First-principles data

amorphous Si3N4 with 4.3 NH2 and 4.3 NH per nm², Mo(CO)6 adsorbed, 1.16 nm² cell by r2SCAN+rVV10 (remark: one patch of a glass that a learned potential made; the slab has a lower form) => change in surface dipole moment per simulation cell upon adsorption (positive when its positive end faces outward) -0.31 e Å, ΔZPE for adsorption 0.02 eV, harmonic adsorption entropy at 250 °C and 1 bar -170 J/(mol K)
amorphous InGaZnO4 of low density (5.24 g/cm³), O atom (bonded to 2 In and 1 Ga at 1.88 to 2.14 Å), defect-free, quenched sample 6 by HSE06 on r2SCAN geometries (remark: such values missed their lab check; a learned potential made the glass; the sign means little, as η is near 1) => NQCC C_Q for ¹⁷O 4.24 MHz
wurtzite AlN co-doped with Li (12.5% of cation sites) and Hf (25% of cation sites), stress-free, one quasi-random Al30Hf12Li6N48 cell by r2SCAN+rVV10 (remark: this method missed its lab check) => square of the thickness-mode electromechanical coupling factor kt 31.6 %
silicon–carbon bond cleavage by HF under aqueous conditions for SiC or SiCO modeled as the cluster Si(OH)3-CH2SiH3, 3 further explicit waters, etchant at 1 mol/L, dissociative path by LC-ωPBE-D3(BJ)/SMD//B3LYP-D4 (remark: this method missed its lab check) => free energy of the pre-reaction complex with respect to the isolated reactants at 25 °C 17.2 kJ/mol, G(TS1) − G(separated reactants) for H transfer at 25 °C 157.5 kJ/mol, G(INT1) − G(separated reactants) at 25 °C with the bond intact 157.1 kJ/mol, free energy of INT2 (bond broken, no replacement group bound) with respect to the isolated reactants at 25 °C 125.1 kJ/mol, free energy of the product complex with respect to the isolated reactants at 25 °C -73.5 kJ/mol
Ru on Rh(100) in pseudomorphic registry by PBEsol (remark: the same calculation in r2SCAN+rVV10 missed its lab check on wetting) => energy per atom to add ML 1, referenced to strain-free bulk metal (negative if wetting) 0.46 eV, energy per atom to add ML 2, referenced to strain-free bulk metal -0.01 eV, energy per atom to add ML 3, referenced to strain-free bulk metal 0.16 eV, change in surface energy on adding the first monolayer, relative to the bulk metal 1.03 J m⁻², Eb per atom at 1 ML vs. free atoms (positive = bound) 7.31 eV, energy per film atom to move the first monolayer from on top of the substrate to just below its top layer -0.51 eV
aqueous cleavage of the Si-O bond of Si(OSi(OH)3)F2-OSi(OH)3 (a cluster model of SiO2) by HF with H3O⁺, 3 further explicit waters, etchant at 1 mol/L, its parts already together, associative path by ωB97M-V/SMD//B3LYP-D4 (remark: this method missed its lab check) => free energy of the pre-reaction complex with respect to the isolated reactants at 25 °C 18.5 kJ/mol, ΔG_TS1 referenced to the separate reactants (Si–F bond making and H transfer, T = 25 °C) 46.8 kJ/mol, free energy of intermediate 1 (adduct) at 25 °C with respect to the separated reactants 23.5 kJ/mol, G_rel of intermediate 2 (adduct, 25 °C, reference: reactants at infinite separation) 37.6 kJ/mol, free energy of the product complex with respect to the isolated reactants at 25 °C 21.8 kJ/mol
polar orthorhombic ZrO2 (space group 29) with cation-site Cr at 12.5% and compensating O vacancies on 3.12% of the O sublattice, stress-free, one quasi-random Zr28Cr4O62 cell by r2SCAN+rVV10 => mean qB(Cr) 1.88 e, mean qB(Zr) 2.68 e, mean qB(O) -1.33 e
TiSi2 (Fddd, #70), nickel diffusing by the vacancy mechanism, on Ti's site, paired with a vacancy of Ti, axes a < b < c by r2SCAN => Q_Bader(Ni), lowest-energy state -0.19 e, magnetic moment of Ni in the lowest-energy state 0.0 μ_B, defect relaxation volume in the ground state -9.5 Å^3, shortest Ni-Si distance in the lowest-energy state 2.45 Å, shortest Ni-Ti distance in the lowest-energy state 3.18 Å
the gas-phase dissociative electron attachment e⁻ + CH2C≡CH → CH2C + CH⁻, parent molecule: propargyl radical by CCSD(T)//ωB97X-D3(BJ) (remark: not checked against measurements) => 0 K thermochemical limit for the reaction 5.44 eV
gaseous CFClI2, name: chlorofluorodiiodomethane by binary-encounter-Bethe (BEB) theory on Hartree-Fock orbitals with an ωB97M-V threshold (remark: not checked against measurements) => electron-impact ionization rate constant (Maxwellian EEDF, Te = 2 eV) 5.5e-16 m³/s, electron-impact ionization rate constant (Maxwellian EEDF, Te = 3 eV) 4.2e-15 m³/s, electron-impact ionization rate constant (Maxwellian EEDF, Te = 5 eV) 2.5e-14 m³/s, electron-impact ionization rate constant (Maxwellian EEDF, Te = 10 eV) 1.2e-13 m³/s
CHCCHC* dissociation to 2 CHC* on Cu(111) by harmonic transition-state theory on rev-vdW-DF2 (remark: this method missed its lab check on barriers) => log₁₀ of the forward rate constant kf (s⁻¹) at 200 °C 3.3, log₁₀ of the forward rate constant kf (s⁻¹) at 300 °C 5.2, log₁₀ of the forward rate constant kf (s⁻¹) at 400 °C 6.5, log10(k_rev/s⁻¹) at 300 °C, per site at unit coverages 6.5
decomposition of chemisorbed or physisorbed CH3F to surface-bound CH3 and F on Al/Ir-terminated IrAl(110) by rev-vdW-DF2 => d(C–F) at the transition state for the bond being cleaved 2.12 Å, ν‡ (magnitude of the imaginary frequency, fixed slab) 369 cm-1, net Bader charge of the adsorbate at the transition state -0.54 e, E_ZPE(TS) − E_ZPE(IS) -0.13 eV
gas-phase reaction AlH3 + HF → AlH2F + H2 by PBE0-D3(BJ) => modulus of the imaginary harmonic frequency of the transition structure 446 cm-1, r‡(F···H), breaking 1.032 Å, r‡(Al···H), breaking 1.687 Å, length of the incipient H-H bond at the saddle point 1.274 Å, dTS(Al-F), forming bond 1.980 Å
one K atom on free-standing pristine monolayer 1T-HfSe2 by rev-vdW-DF2 on r2SCAN+rVV10 geometries (remark: the same calculation in r2SCAN+rVV10 missed its lab check; may not be converged) => ΔETS for atom permeation, referenced to the gas-phase atom 3.12 eV
polar orthorhombic Hf0.25Zr0.75O2 (space group 29) with cation-site Ca at 3.12% and compensating O vacancies on 1.56% of the O sublattice, stress-free, one quasi-random Zr24Hf7CaO63 cell by r2SCAN+rVV10 => V per cation 33.88 Å^3, average polar distortion amplitude per anion, measured from the fluorite positions 0.276 Å
monoclinic HfO2 (P21/c, #14), boron in an interstitial position (B(i)), net spin 0 μB at charge +3 and 1 μB at charge +2, in a metastable form at charge +3 by r2SCAN (remark: one charge is never the lowest (negative U); such values missed their lab check) => E_rel (q = +3, from the q = +2 geometry) 1.99 eV, Huang–Rhys S of the final charge state +3 after a vertical transition at the geometry of charge state +2 51, energy of the effective phonon mode at charge +3, 1D configuration coordinate for the +3/+2 transition 36 meV, energy of the effective phonon mode at charge +2, 1D configuration coordinate for the +3/+2 transition 42 meV
Ne–Lu pair (neutral atoms, isolated), lowest electronic state found, positive if the Lu end is positive by scalar-relativistic r2SCAN => μ at 2 Å separation -2.26 D, μ at 2.2 Å separation -2.22 D, μ at 2.4 Å separation -1.46 D, μ at 2.6 Å separation -1.11 D, μ at 2.8 Å separation -0.83 D, μ at 3 Å separation -0.60 D
near-interface Al_Zn plus H in an a-HfO2/a-InGaZn4O7 stack, 2.3 Å into the amorphous InGaZn4O7 from interface 1 by HSE06 (remark: one site in one model) => net magnetic moment (spin only) in charge state +2 0.00 μ_B
amorphous SiO2 with 4.1×10¹⁴ OH/cm², Mo(CO)6 adsorbed on a full inhibitor layer of butanoic acid (bound by nPrCOOH + OH* → C4H7O2* + H2O; 3.4 per nm²), less one molecule per cell,, 1.45 nm² cell, gas at 10 Pa by transition-state theory on rev-vdW-DF2//r2SCAN+rVV10 (remark: not checked against measurements; one patch of a glass that a learned potential made; the slab has a lower form; with estimated vibrations) => log10 of the equilibrium fractional coverage by the intact molecule at 250 °C, ignoring reactions -7.4
gas-phase reaction TePh2 → TePh + Ph by PBE0-D3(BJ) => Te-C bond length to the leaving ligand in the reactant 2.108 Å, total WMBO to the leaving ligand 0.97, relaxed bond force constant k_relaxed for the bond that dissociates 241 N/m, total Bader charge of the departing ligand in the reactant complex -0.27 e, non-ZPE-corrected dissociation energy to fragments in their unrelaxed geometries 293 kJ/mol
dissociation of adsorbed Ru(acac)3 into adsorbed Ru(acac)2 and adsorbed acac on Ru(0001), acac: acetylacetonate by harmonic transition-state theory on r2SCAN+rVV10//rev-vdW-DF2 (remark: the same calculation in rev-vdW-DF2 missed its lab check on barriers; an adsorbed state has a lower form, perhaps behind a barrier; DFT didn't follow the whole path) => log₁₀ of the forward rate constant kf (s⁻¹) at 200 °C 8.3, log₁₀ of the forward rate constant kf (s⁻¹) at 300 °C 9.0, log₁₀ of the forward rate constant kf (s⁻¹) at 400 °C 9.6
freestanding (011)-oriented ZrO2 thin film 8 cation layers thick, cut from the ferroelectric orthorhombic Pca2_1 phase, polar axis c, with 2 × (O replaced by 2 F) on each face per 38 Å² cell by r2SCAN+rVV10 (remark: not checked against measurements; it may have no barrier to the lower form; only metastable) => mean bond length of F bound to 1 cation (at the polarization's negative face) 1.88 Å, mean Bader charge of F bound to 1 cation (at the polarization's negative face) -0.65 e, average bond length of 2-fold coordinated F at the negative polar surface 2.15 Å, average Bader charge of F bonded to 2 cations at the negative polar face -0.77 e, average bond length of 3-fold coordinated O at the negative polar surface 2.08 Å, average Bader charge of O bonded to 3 cations at the negative polar face -1.28 e
AlN(0001), with NH2 on three in four of the top Al atoms and NH3 on the rest, Mo(CO)6 adsorbed, 1.00 nm² cell by r2SCAN+rVV10 (remark: the polar slab has an unscreened field) => change in surface dipole moment per simulation cell upon adsorption (positive when its positive end faces outward) -0.13 e Å, ΔZPE for adsorption 0.01 eV, harmonic adsorption entropy at 250 °C and 1 bar -165 J/(mol K)
the aqueous cleavage of the Si-Ge bond of Si(GeH3)(OH)2-GeH3 (a cluster model of SiGe) by two HF, 3 further explicit waters, etchant at 1 mol/L, its parts already together, associative path by LC-ωPBE-D3(BJ)/SMD//B3LYP-D4 (remark: this method missed its lab check; the change with temperature is unreliable; ωB97M-V's barriers for Ge and SiGe are far above those from measured etch rates) => log10 k (Eyring, per bond, k in s⁻¹, 80 °C, 1 M preassociated etchant) -1.5
(2×1) Ge(100) with one chlorine atom chemisorbed on each atom of the surface dimers, etch step (*Ge)2(*GeCl)GeCl + MeOH(g) → (*Ge)2(*GeCl)Ge(OCH3) + HCl(g) (MeOH replacing Cl), 1.28 nm² cell by HSE06-D3(BJ)//r2SCAN+rVV10 with a ωB97M-V cluster correction (remark: r2SCAN+rVV10 missed its lab check on barriers; the saddle may be that of another motion) => ΔE‡ relative to the adsorbed reactants 0.73 eV, transition-state energy relative to the separated reactants 0.40 eV, reverse activation barrier with respect to the adsorbed final state 0.17 eV, overall barrier height (greatest energy of any state above any preceding one, desorption steps included) 0.80 eV
2×1-reconstructed (100) face of silicon with one hydrogen atom chemisorbed on every dimer atom, band of the antisymmetric deformation of CH3 bonded to C (2 modes per cell) at the reacting site after the step Si-H* + Hf(NEtMe)4 → Si-NEtMe* + HfH(NEtMe)3, 1.2 nm² cell by r2SCAN+rVV10 (remark: the product may have lower forms) => harmonic wavenumber of the lowest mode in the band 1475 cm-1, highest harmonic frequency in the band 1494 cm-1
silicon substituting for aluminum at the 180-degree domain wall on (21-30) in wurtzite AlN, an IDB* with a kink every 2½ cells, whose step moves those kinks, at -2% biaxial strain across the polar axis, charge +1, one defect per 81 Å² of wall by r2SCAN on r2SCAN+rVV10 geometries (remark: not checked against measurements; uncorrected for its images' field, which can attract the wall) => Ea for the wall step through the defect, easier direction 1.831 eV, Ea for the wall step through the defect, harder direction 1.832 eV, overall barrier to wall passage through the defect, lower-barrier direction 1.832 eV, ΔE_barrier for the DW to pass the defect, overall, harder direction 1.862 eV
germanium-doped Hf0.5Zr0.5O2 in the polar Pca2_1 phase, Ge on 6.25% of cation sites, (111) film at -2% biaxial strain, one quasi-random Hf15Zr15Ge2O64 cell, lowest unconstrained path found for polarization reversal in 32 formula units by r2SCAN+rVV10 (remark: not checked against measurements; the path passes a structure below both polar states) => polarization switching barrier 1.2 meV per formula unit
Rh(132) surface (Fm-3m, #225), unreconstructed, vicinal to (111) by LDA on rescaled PBEsol geometries (remark: not checked against measurements) => γ_surf 3.15 J m⁻²
single-crystal aluminum with (110) surface orientation by RPBE => work function φ 3.91 eV
Ir (Fm-3m), in shear on (111) along [1-10], other stresses relaxed by PBEsol (remark: not checked against measurements; in r2SCAN an instability sets in before the peak) => engineering shear strain γ at the ideal shear strength 14.9 %
reaction ScCp3* → ScCp2* + (Cp)* on Al/Sc-terminated Al3Sc(111) by r2SCAN+rVV10//rev-vdW-DF2 (remark: the same calculation in rev-vdW-DF2 missed its lab check; no saddle, as the path falls straight to the products) => activation energy along the proposed path, from the adsorbed reactant 0.10 eV, apparent barrier along the proposed path, referenced to the gas-phase reactant -1.38 eV